Crystal; Case; Method; Remark; Transition level above valence band of amorphous InGaZn4O7 (+2/0) [eV]
interstitial O near the interface of amorphous HfO2 on amorphous InGaZn4O7; 2.4 Å into the amorphous HfO2 from interface 1, bonded to 3 Hf + 1 O at charge +2, bonded to 4 Hf at charge -2; HISS; "one site in one model; the defect moves or rebonds away from this site; the same calculation in HSE06 missed its lab check"; 1.69